Calculations on an isolated Pd adatom on H-terminated 4H-SiC(0001) (one H per topmost Si) (including any reaction with the surface) with HSE06+D3(BJ)//r²SCAN+rVV10 (remark: the same calculation in r2SCAN+rVV10 missed its lab check; it reacts with the surface, and a lower structure may well be missing) yield an adsorption energy relative to the isolated gas-phase atom (positive = exothermic) of 2.43 eV.
With rev-vdW-DF2, we obtain for Al(CH3CH(CH2)CH3)(acac) adsorbed on Al-terminated Ni2Al3(10-11) (acac: acetylacetonate) a shortest C–Al bond length between adsorbate and surface of 2.07 Å, a shortest O–Al bond length between adsorbate and surface of 1.84 Å, a longest aluminum-carbon bond length in the adsorbate of 2.48 Å, a maximum C–C bond distance in the adsorbate of 1.54 Å, a d(Al–O) in the adsorbate of 1.85 Å and a longest carbon-oxygen bond length in the adsorbate of 1.59 Å.
With DD-RSH-CAM, we obtain for lead at the aluminum position in tetragonal ordered AlSb<sub>0.5</sub>As<sub>0.5</sub> (space group P-4m2) (an ordered alloy) (remark: spin-orbit coupling matters here, and is left out; this method missed its lab check) a (0/+) thermodynamic transition level above the valence band edge of 1.11 eV and a (0/+) thermodynamic transition level below the conduction band edge of 0.32 eV.
Calculations on the gas-phase ion-pair formation e⁻ + AlCl2(SMe) → AlCl2⁻ + SMe⁺ (rearranged) + e⁻ with CCSD(T)//ωB97X-D3(BJ) (remark: not checked against measurements) yield a thermochemical threshold E<sub>th</sub>(0 K) of 9.34 eV.
Calculations on bismuth at the gallium position in zinc-blende GaAs (net spin 0 μB at charge +2 and 1 μB at charge +1) with DFT (r2SCAN) (remark: such values missed their lab check) yield a relaxation energy in charge state +2, from the equilibrium geometry of charge state +1 of 0.11 eV, a mean number of phonons emitted (Huang–Rhys factor) on relaxing in charge state +2 from the charge +1 geometry of 5.3, an effective vibrational energy ħΩ of the charge +2 state along the +2/+1 configuration coordinate of 20 meV, a relaxation energy in charge state +1, from the equilibrium geometry of charge state +2 of 0.12 eV, a mean number of phonons emitted (Huang–Rhys factor) on relaxing in charge state +1 from the charge +2 geometry of 5.5 and an effective vibrational energy ħΩ of the charge +1 state along the +2/+1 configuration coordinate of 20 meV.
With RPBE on r²SCAN geometries, we obtain for lanthanum at the zirconium position in hexagonal ZrB<sub>2</sub> (space group P6/mmm) (rich limits set by the pure elements or spontaneous vacancies, ignoring other compounds) (remark: not checked against measurements; may not be converged with the cell's size) a dissolution energy of La from bulk La (Zr-rich) of 4.06 eV and a dissolution energy of La from bulk La (B-rich) of 1.07 eV.
Calculations on magnesium at the silicon position paired with tin at the silicon position in α-quartz SiO<sub>2</sub> (space group P3<sub>2</sub>21) (charge -1, spin 1/2, about C1 symmetry, nucleus: O with 2 Si at 1.61 to 1.63 Å, 4.64 Å from the atom with the most spin) with r²SCAN on HSE06 geometries (remark: HSE06, which gave the structure, may spread the hole too far; in a test radical the isotropic part was over 25% off the all-electron value) yield a ¹⁷O hyperfine coupling (A<sub>xx</sub> + A<sub>yy</sub> + A<sub>zz</sub>)/3 of -2.96 MHz and an anisotropic ¹⁷O hyperfine coupling constant b (A∥ = a + 2b) of -4.90 MHz.
Calculations on zinc at the yttrium position in cubic Y<sub>2</sub>O<sub>3</sub> (space group Ia-3) (charge -2, spin 1/2, on the Y site with 6 O at a mean 2.28 Å, about C1 symmetry, nucleus: Y with 6 O at 2.29 to 2.32 Å, 3.12 Å from the atom with the most spin) with PBEsol on HSE06 geometries (remark: this charge is never the stable one) yield an integrated spin magnetization in the atom's Voronoi volume of 0.089 electrons.
Calculations on the reaction ScCp2Cl* → ScCp2* + Cl* on Al/Sc-terminated Al3Sc(111) precovered with 2.5 (Cp) per nm² (2.03 nm² cell) with optB88-vdW//rev-vdW-DF2 (remark: the same calculation in rev-vdW-DF2 missed its lab check on clean surfaces' barriers; the surface itself rearranges; any barrier to entering the layer is left out) yield a TS energy vs. gas-phase reactant of -0.42 eV.
Calculations on the gas-phase addition reaction of RuOF<sub>4</sub> with N<sub>2</sub>H<sub>4</sub> giving Ru(NH<sub>2</sub>NH)(OH)F<sub>4</sub> with transition-state theory with Eckart tunneling on r²SCAN-D4//ωB97X-D3(BJ) (remark: not checked against measurements; needs a change of spin, so may be far slower; another path, which needs no crossing of spins, may set the rate; overstated, as the saddle lies below the reactants; may be far slower at low pressure) yield a log10 of the high-pressure-limit rate constant (cm³ molecule⁻¹ s⁻¹) for the triplet pathway at 100 °C of -13.0, a log10 of the high-pressure-limit rate constant (cm³ molecule⁻¹ s⁻¹) for the triplet pathway at 200 °C of -12.9, a log10 of the high-pressure-limit rate constant (cm³ molecule⁻¹ s⁻¹) for the triplet pathway at 300 °C of -12.8 and a log10 of the high-pressure-limit rate constant (cm³ molecule⁻¹ s⁻¹) for the triplet pathway at 400 °C of -12.6.
Calculations on a shorted MIM capacitor with a wurtzite Al<sub>0.67</sub>Sc<sub>0.33</sub>N(0001) dielectric and Mo(110) electrodes (8 cation planes thick, ordered alloy with zigzag chains of the rarer cation, bcc Mo strained to fit the film, abrupt single-domain model, with Pt in place of the metal of the electrode's first plane at its top interface, polarized toward the top interface) with r²SCAN+rVV10 (remark: not checked against measurements) yield an average out-of-plane polar cation–anion displacement in the bulk of 0.50 Å.
With PBE0-D3(BJ)/SMD//B3LYP-D4, we obtain for the aqueous cleavage of the Si-O bond of Si(NH2)(OH)2-OSiH3 (a cluster model of silicon oxynitride) by HO2⁻ (keeping its O-O bond) (3 further explicit waters, etchant at 1 mol/L, associative path) (remark: this method missed its lab check) a G<sub>rel</sub> of the 3rd intermediate (adduct, T = 25 °C, zero at isolated reactants) of 6.7 kJ/mol, a G<sub>rel</sub> of the 4th TS (Si–O bond-breaking step, 25 °C, separated reactants as reference) of 40.9 kJ/mol and a ΔG of the product complex vs. separated reactants (25 °C) of -24.6 kJ/mol.
Calculations on a Ga atom (bonded to 4 O; 3.20 Å from the defect) at interstitial H (charge +1; as a hydroxyl; nearest metals Ga at 2.5 Å, Ga at 2.5 Å, Ga at 2.8 Å, Ga at 2.9 Å and Ga at 3.2 Å) in amorphous Ga2O3 with DFT (r2SCAN) (remark: not checked against measurements; a learned potential made the glass; includes a lasting rearrangement of the glass; without the cell's charged background, about 0.2 eV higher per unit of positive charge; with the core hole its sign may differ) yield an initial-state contribution to the Ga 1s binding energy shift from the average over Ga atoms in the defect-free film of 0.45 eV and a ΔE<sub>B</sub>(Ga 1s, initial state) with respect to the same site in the defect-free cell of 0.06 eV.
With HISS, we obtain for interstitial O near the interface of amorphous HfO2 on amorphous InGaZn4O7 (1.6 Å into the amorphous HfO2 from interface 2, bonded to 1 O at charge +2, bonded to 1 Hf + 1 In + 2 Zn at charge -2, Fermi level at the VBM of amorphous InGaZn4O7, against O2 molecules) (remark: one site in one model; its depth differs with its charge; not checked against measurements) an E<sub>form</sub>(q = +2) of -2.68 eV and an E<sub>form</sub>(q = +1) of -1.41 eV.
Calculations on antipolar orthorhombic (Pbca) Hf<sub>0.5</sub>Zr<sub>0.5</sub>O<sub>2</sub> doped with 6.25 cat.% Lu, charge-compensated by oxygen vacancies on 1.56% of the O sites (clamped to the polar phase's (111) plane at 0% biaxial strain, in its own lowest orientation, one quasi-random Hf15Zr15Lu2O63 cell) with r²SCAN+rVV10 (remark: not checked against measurements) yield a pseudocubic short-axis length of 5.028 Å, an intermediate pseudocubic lattice constant of 5.093 Å and a max(a<sub>pc</sub>, b<sub>pc</sub>, c<sub>pc</sub>) of 5.246 Å.
Calculations on a Mo atom (bonded to 6 C) of intact adsorbed Mo(CO)6 on clean C54-TiSi<sub>2</sub>(001) slab (coverage 0.64 per nm²) with r²SCAN ΔSCF on r²SCAN+rVV10 geometries (remark: not checked against measurements; the thin slab distorts; the surface is metastable, as it has a lower form; at best metastable, as a reacted form is lower; less sure for a transition metal in a compound) yield a vacuum-referenced Mo 3d5/2 binding-energy shift from Mo bonded to 6 C in gas-phase molybdenum hexacarbonyl (using the adsorbate-free surface's work function) of -3.11 eV, an initial-state part of the Mo 3d5/2 shift (relative to Mo bonded to 6 C in gaseous hexacarbonylmolybdenum, after adding the adsorbate-free surface's work function) of -0.70 eV and a final-state (screening) part of the Mo 3d5/2 shift (relative to Mo bonded to 6 C in gaseous hexacarbonylmolybdenum, after adding the adsorbate-free surface's work function) of -2.41 eV.